DFT results

r2SCAN predicts that Mo3SeI4 (space group C2/m) has a mass per unit volume of 4.97 g cm⁻³, an energy relative to competing phases of -2 meV per atom and an E_coh of 3.55 eV/atom.
r2SCAN+U predicts that manganese metasilicate (MnSiO3) (space group Pnma, #62) has a mass per unit volume of 5.04 g cm⁻³ and an energy relative to competing phases of 208 meV per atom. When MnSiO3 (rhodonite, P-1) is measured, the density is 3.67 g/cm³ (single crystal, natural crystals, may contain Ca).
PBE predicts that Li2RhSi3 (space group P63/mmc, #194) has a mass per unit volume of 3.89 g cm⁻³, an energy relative to competing phases of -59 meV per atom, an E_coh of 4.25 eV/atom and an electronic DOS g(E_F) of 0.26 per eV per atom.
r2SCAN+rVV10 predicts that Na2CdSe2 (space group P21/c) has a mass per unit volume of 4.21 g cm⁻³, an energy relative to competing phases of -4 meV per atom and an E_coh of 2.88 eV/atom.
r2SCAN gives cubic dicalcium silicide a mass per unit volume of 1.96 g cm⁻³, an energy relative to competing phases of -43 meV per atom and an E_coh of 3.49 eV/atom. Experiment gives Ca2Si (Pnma) a density of 2.12 g/cm³ (X-ray).
r2SCAN gives Ba4OTe3 (space group P4/nmm, #129) a mass per unit volume of 5.12 g cm⁻³, an energy relative to competing phases of 7 meV per atom and an E_coh of 4.52 eV/atom.
r2SCAN predicts that MgTiN2 (space group Fd-3m, #227) has a mass per unit volume of 4.26 g cm⁻³ and an E_coh of 5.56 eV/atom.
r2SCAN+rVV10 gives CsRaI3 (space group Cmcm, #63) a mass per unit volume of 4.64 g cm⁻³, an energy relative to competing phases of 58 meV per atom and an E_coh of 3.26 eV/atom.
r2SCAN predicts that Zr6PbBi (space group P-4m2, #115) has a mass per unit volume of 8.70 g cm⁻³, an energy relative to competing phases of 36 meV per atom, an E_coh of 5.16 eV/atom and an electronic DOS g(E_F) of 1.30 per eV per atom.
r2SCAN gives LaAuGa (space group Imm2, #44) a mass per unit volume of 9.67 g cm⁻³, an energy relative to competing phases of -35 meV per atom, an E_coh of 4.30 eV/atom and an electronic DOS g(E_F) of 0.42 per eV per atom.
PBE gives D019 YMg3 a mass per unit volume of 2.67 g cm⁻³, an energy relative to competing phases of 2 meV per atom, an E_coh of 2.26 eV/atom and an electronic DOS g(E_F) of 0.85 per eV per atom.
r2SCAN predicts that NaMnInS3 (space group P21, #4) has a mass per unit volume of 3.19 g cm⁻³, an energy relative to competing phases of 43 meV per atom and an E_coh of 3.66 eV/atom.
r2SCAN predicts that MoFeSi (space group Pnma, #62) has a mass per unit volume of 7.63 g cm⁻³, an energy relative to competing phases of 32 meV per atom, an E_coh of 5.29 eV/atom and an electronic DOS g(E_F) of 0.52 per eV per atom.
PBE gives ZrCrSi (space group P4/nmm, #129) (no spin) a mass per unit volume of 6.03 g cm⁻³, an E_coh of 5.54 eV/atom and an electronic DOS g(E_F) of 0.98 per eV per atom.
r2SCAN+rVV10 predicts that PtTe (space group R-3m, #166) has a mass per unit volume of 11.69 g cm⁻³, an energy relative to competing phases of -8 meV per atom, an E_coh of 4.68 eV/atom and an electronic DOS g(E_F) of 0.44 per eV per atom.
r2SCAN gives lanthanum oxyselenide (La2O2Se) (space group P-3m1, #164) a mass per unit volume of 6.20 g cm⁻³, an energy relative to competing phases of -117 meV per atom and an E_coh of 6.61 eV/atom.
r2SCAN gives Ca4Fe3CrO8 (space group P-42m) a mass per unit volume of 4.33 g cm⁻³, an energy relative to competing phases of 113 meV per atom, an E_coh of 5.38 eV/atom and an electronic DOS g(E_F) of 0.07 per eV per atom.
r2SCAN predicts that NaBaH3 (space group Imma, #74) has a mass per unit volume of 3.41 g cm⁻³, an energy relative to competing phases of 24 meV per atom and an E_coh of 2.50 eV/atom.
r2SCAN predicts that Ti2VAl (space group Fm-3m) has a mass per unit volume of 4.51 g cm⁻³, an energy relative to competing phases of 22 meV per atom, an E_coh of 4.67 eV/atom and an electronic DOS g(E_F) of 0.54 per eV per atom.
r2SCAN predicts that GeIrS (space group P21/c, #14) has a mass per unit volume of 9.91 g cm⁻³, an energy relative to competing phases of 17 meV per atom and an E_coh of 5.18 eV/atom.
r2SCAN predicts that Ho3Au4Sb4 (space group P-43m) has a mass per unit volume of 10.37 g cm⁻³, an energy relative to competing phases of 37 meV per atom and an electronic DOS g(E_F) of 0.24 per eV per atom.
r2SCAN predicts that Ca2Sn5Ge (space group P4/mmm, #123) has a mass per unit volume of 6.07 g cm⁻³, an energy relative to competing phases of 103 meV per atom, an E_coh of 3.35 eV/atom and an electronic DOS g(E_F) of 0.24 per eV per atom.
r2SCAN+U+rVV10 gives CaMnInO4 (space group P21) a mass per unit volume of 5.57 g cm⁻³ and an energy relative to competing phases of 38 meV per atom.
r2SCAN predicts that NaAcTcO4 (space group Aem2, #39) has a mass per unit volume of 7.03 g cm⁻³, an energy relative to competing phases of 42 meV per atom and an E_coh of 5.62 eV/atom.